DFT results

- AgGaPH (P3m1, No. 156), using the KGaPH cell parameters: GW (G₀W₀@HSE06) computed E_gap 1.60 eV